Calculated properties

At the r²SCAN level, the (10-12) surface of Sc2MgN in P63/mmc shows a workfunction of 3.4 eV.